| Crystal | System | Theory | Remark | Upper limit of log10 k∞ (k∞ in s⁻¹) at 200 °C | Upper limit of log10 k∞ (k∞ in s⁻¹) at 300 °C | Upper limit of log10 k∞ (k∞ in s⁻¹) at 400 °C |
|---|---|---|---|---|---|---|
| gas-phase reaction AuMe3(NCMe) → AuMe3 + MeCN | NCMe: acetonitrile | a collision-limit estimate on r²SCAN-D4//PBE0-D3(BJ) | not checked against measurements | 7.5 | 9.2 | 10.3 |
| the gas-phase reaction Sc(OiPr)3 → Sc(OiPr)2 + OiPr | - | a collision-limit estimate on ωB97M(2)//PBE0-D3(BJ) | not checked against measurements | -33.9 | -24.7 | -18.2 |
| the gas-phase reaction GeH2F2 → GeH2F + F | - | a collision-limit estimate on CCSD(T)//PBE0-D3(BJ) | not checked against measurements | -42.3 | -31.8 | -24.5 |
| gas-phase reaction AlCpMe2 → AlMe2 + Cp | - | a collision-limit estimate on PBE0-D3(BJ) | not checked against measurements | -16.5 | -10.2 | -5.8 |